When the gas-phase dissociative electron attachment e⁻ + H2CS → CH2 + S⁻ is calculated with B2GP-PLYP-D3(BJ)//ωB97X-D3(BJ) (remark: not checked against measurements), the reaction threshold energy from thermochemistry at 0 K is 3.46 eV.
We ran PBE0-D3(BJ)//ωB97X-D3(BJ) on the gas-phase dissociative ionization e⁻ + GaMe2(NH3) → GaMe2⁺ + NH3 + 2 e⁻ (remark: not checked against measurements) and found that its reaction threshold energy from thermochemistry at 0 K is 6.47 eV.
When the gas-phase ion-pair formation e⁻ + Ru(CO)(PMe3) → Ru(PMe3)⁻ + CO⁺ + e⁻ is calculated with B2GP-PLYP-D3(BJ)//ωB97X-D3(BJ) (remark: not checked against measurements; a ground state's spin is unsure), the reaction threshold energy from thermochemistry at 0 K is 16.36 eV.
We ran PBE0-D3(BJ)//ωB97X-D3(BJ) on the polar dissociation of an isolated ZrF3Cl molecule to ZrF3⁺ and Cl⁻ by electron impact (remark: not checked against measurements) and found that its reaction threshold energy from thermochemistry at 0 K is 9.44 eV.
When the gas-phase dissociative electron attachment e⁻ + tBuCl → CH3CCl(CH2)CH3⁻ (as loosely held pieces) + H (parent molecule: tert-butyl chloride) is calculated with B2GP-PLYP-D3(BJ)//ωB97X-D3(BJ) (remark: not checked against measurements), the reaction threshold energy from thermochemistry at 0 K is 1.17 eV.
When the gas-phase dissociative electron attachment e⁻ + SnF4(AsH3) → SnF3(AsH3)⁻ (as loosely held pieces) + F is calculated with ωB97M-V//ωB97X-D3(BJ) (remark: not checked against measurements), the reaction threshold energy from thermochemistry at 0 K is 0.56 eV.
When the electron-induced ionization and fragmentation of an isolated Ca(O2CH) molecule into atomic calcium and a rearranged O2CH⁺ ion (2 outgoing electrons) is calculated with ωB97M-V//ωB97X-D3(BJ) (remark: not checked against measurements), the reaction threshold energy from thermochemistry at 0 K is 12.05 eV.
We ran ωB97M-V//ωB97X-D3(BJ) on the gas-phase dissociative electron attachment e⁻ + ZnH(OtBu) → Zn(OtBu)⁻ + H (remark: not checked against measurements) and found that its reaction threshold energy from thermochemistry at 0 K is 1.77 eV.
We ran ωB97M-V//ωB97X-D3(BJ) on the gas-phase dissociative electron attachment e⁻ + YCl3(OH2) → YCl2(OH2) + Cl⁻ (remark: not checked against measurements) and found that its reaction threshold energy from thermochemistry at 0 K is 2.06 eV.
When the gas-phase electron–Re(O)H collision process yielding the ReH⁺ fragment ion, a neutral O atom and 2 free electrons is calculated with ωB97M-V//ωB97X-D3(BJ) (remark: not checked against measurements; includes a large, rough spin-orbit shift; a ground state's spin is unsure), the reaction threshold energy from thermochemistry at 0 K is 13.80 eV.
We ran PBE0-D3(BJ)//ωB97X-D3(BJ) on the dissociative attachment process e + WCl4(NH2) → Cl⁻ + WCl3(NH2) in the gas phase (remark: not checked against measurements) and found that its reaction threshold energy from thermochemistry at 0 K is -0.14 eV.
When the gas-phase dissociative electron attachment e⁻ + SiH3O → SiH3⁻ + O (parent molecule: siloxy radical) is calculated with B2GP-PLYP-D3(BJ)//ωB97X-D3(BJ) (remark: not checked against measurements), the reaction threshold energy from thermochemistry at 0 K is 3.25 eV.
When the dissociative attachment process e + InH(OH) → H⁻ + In(OH) in the gas phase is calculated with CCSD(T)//ωB97X-D3(BJ) (remark: not checked against measurements), the reaction threshold energy from thermochemistry at 0 K is 0.09 eV.
When the gas-phase dissociative ionization e⁻ + AuMe(C2H4) → Au(C2H4)⁺ + CH3 + 2 e⁻ is calculated with ωB97M-V//ωB97X-D3(BJ) (remark: not checked against measurements), the reaction threshold energy from thermochemistry at 0 K is 9.94 eV.
We ran ωB97M-V//ωB97X-D3(BJ) on the gas-phase dissociative ionization e⁻ + Mg(thd)2 → Mg(thd) + thd⁺ (rearranged) + 2 e⁻ (thd: 2,2,6,6-tetramethyl-3,5-heptanedionato) (remark: not checked against measurements) and found that its reaction threshold energy from thermochemistry at 0 K is 11.65 eV.
When the gas-phase dissociative electron attachment e⁻ + AsH(tBu) → As(tBu)⁻ + H is calculated with PBE0-D3(BJ)//ωB97X-D3(BJ) (remark: not checked against measurements), the reaction threshold energy from thermochemistry at 0 K is 2.00 eV.
We ran B2GP-PLYP-D3(BJ)//ωB97X-D3(BJ) on the H-loss channel forming NH2CHCH2NH2⁻ in DEA to gaseous H2NCH2CH2NH2 (parent molecule: ethylenediamine) (remark: not checked against measurements) and found that its reaction threshold energy from thermochemistry at 0 K is 3.96 eV.
We ran PBE0-D3(BJ)//ωB97X-D3(BJ) on the gas-phase dissociative ionization e⁻ + Si(OH)(OEt)2 → Si(OEt)2⁺ + OH + 2 e⁻ (remark: not checked against measurements) and found that its reaction threshold energy from thermochemistry at 0 K is 11.55 eV.
We ran r²SCAN-D4//ωB97X-D3(BJ) on the gas-phase dissociative electron attachment e⁻ + Ti(iPr)(OMe)3 → Ti(iPr)(OMe)2⁻ + OCH3 (remark: not checked against measurements; a ground state's spin is unsure) and found that its reaction threshold energy from thermochemistry at 0 K is 4.32 eV.
When the gas-phase dissociative ionization e⁻ + Pt(MeCp) → Pt⁺ + MeCp + 2 e⁻ is calculated with r²SCAN-D4//ωB97X-D3(BJ) (remark: not checked against measurements), the reaction threshold energy from thermochemistry at 0 K is 12.09 eV.
When the Br-loss channel forming CF2Cl⁻ in DEA to gaseous CF2ClBr is calculated with B2GP-PLYP-D3(BJ)//ωB97X-D3(BJ) (remark: not checked against measurements), the reaction threshold energy from thermochemistry at 0 K is 0.71 eV.
We ran CCSD(T)//ωB97X-D3(BJ) on the gas-phase dissociative electron attachment e⁻ + SiCl2(NH2) → SiCl(NH2)⁻ + Cl (remark: not checked against measurements) and found that its reaction threshold energy from thermochemistry at 0 K is 2.48 eV.
We ran PBE0-D3(BJ)//ωB97X-D3(BJ) on the process WOF2(g) + e⁻ → WF2(g) + O⁺(g) + 2e⁻ (remark: not checked against measurements; a ground state's spin is unsure) and found that its reaction threshold energy from thermochemistry at 0 K is 21.23 eV.
When the gas-phase dissociative ionization e⁻ + Pd(acac) → Pd⁺ + acac + 2 e⁻ (acac: acetylacetonato) is calculated with B2GP-PLYP-D3(BJ)//ωB97X-D3(BJ) (remark: not checked against measurements), the reaction threshold energy from thermochemistry at 0 K is 10.95 eV.